DFT results

We ran BEEF-vdW on rescaled rev-vdW-DF2 geometries on Nb substituting for one Ni atom at a depth of 4.0 Å in Ni/Si-terminated NiSi(111) (axes b < a < c) (remark: the same calculation in rev-vdW-DF2 missed its lab check on pure metals) and found that its Nb_Ni defect formation energy (μ_Nb from solid Nb, μ_Ni from ferromagnetic bulk Ni) is 1.53 eV.

When plasma-free ALD of Ru metal on Ru(0001) with the ethyl complex CpRu(CO)2(C2H5) and H2 (doses: 10 Pa for 2 s then 100 Pa for 10 s, with 5 s purges) is calculated with a mean-field microkinetic model on rev-vdW-DF2 (worse than guessing on published processes) (remark: this model missed its lab check; the model has no sink for the precursor's carbon, so any that stays limits growth; no growth of Ru, with solid C favoured; that may be false, as this functional puts deposition too far uphill), the net growth per cycle of ruthenium at a deposition temperature of 100 °C is 0.00 atoms/nm², the net growth per cycle of ruthenium at a deposition temperature of 200 °C is 0.00 atoms/nm² and the net growth per cycle of ruthenium at a deposition temperature of 300 °C is 0.00 atoms/nm².